DFT results

* scheelite-type strontium tungstate, neutral tungsten vacancy (VW), W-rich limit: DFT (r2SCAN) formation enthalpy 13.5 eV